Calculated properties

- MnP2Sc6 (space group P-62m, No. 189): r2SCAN mean spins by Hirshfeld partitioning (Mn) 2.99 μB
- FeIn2Sc6 (space group P-62m, No. 189): r2SCAN mean spins by Hirshfeld partitioning (Fe) 2.09 μB
- FeInSc4 (space group C2/c, No. 15): r2SCAN mean spins by Hirshfeld partitioning (Fe) 1.71 μB
- CoCu2Sc4 (space group Cmmm, No. 65): r2SCAN mean spins by Hirshfeld partitioning (Co) 1.05 μB
- CoNiZr2 (space group P21/m, No. 11): r2SCAN (remark: The state that began with all its spins parallel has lost its moments, and lies 6.1 meV per spin above this order in r2SCAN, which is far less than parallel spins do in the model. So its spins don't follow the model, and none of these values can be relied on) mean spins by Hirshfeld partitioning (Co) 0.84 μB
- Al3FeRh2Ti3 (space group P-62m, No. 189): r2SCAN mean spins by Hirshfeld partitioning (Fe) 0.66 μB
- CoCuNbRh (space group F-43m, No. 216): r2SCAN mean spins by Hirshfeld partitioning (Co) 1.31 μB
- Rb3Cu2PdCl9 (space group P-3m1): r2SCAN mean spins by Hirshfeld partitioning (Pd) 0.45 μB
- Zr6MnAu2 (space group P-62m): r2SCAN mean spins by Hirshfeld partitioning (Mn) 1.95 μB
- Nb2V3Mn (space group R-3m): r2SCAN mean spins by Hirshfeld partitioning (Mn) 0.87 μB
- AlSb3V2 (space group P-4m2, No. 115): r2SCAN (remark: The state that began with all its spins parallel has lost its moments, and lies 2.7 meV per spin above this order in r2SCAN, which is far less than parallel spins do in the model. So its spins don't follow the model, and none of these values can be relied on) mean spins by Hirshfeld partitioning (V) 0.51 μB
- Zr3Co2AuAl3 (space group P-62m): r2SCAN mean spins by Hirshfeld partitioning (Co) 1.19 μB
- Nb6MnFe (space group I4/mmm): r2SCAN mean spins by Hirshfeld partitioning (Mn) 2.60 μB, mean spins by Hirshfeld partitioning (Fe) 2.13 μB
- MnSc6Sn2 (space group P-62m, No. 189): r2SCAN mean spins by Hirshfeld partitioning (Mn) 3.36 μB
- Sc5FeZn4 (space group P4/mmm): r2SCAN mean spins by Hirshfeld partitioning (Fe) 2.14 μB
- FeSc3Y (space group Pm-3m, No. 221): r2SCAN mean spins by Hirshfeld partitioning (Fe) 0.91 μB